DFT results

DFT (LDA) gives CdFe3 in Pm-3n a mean density of states in a window of roughly ±0.4 eV centred on E_F of 0.971 states/eV per atom, a spin polarization ratio near the Fermi energy of -39.89 % and a maximum spin magnetic moment on a single atom of 2.322 μB.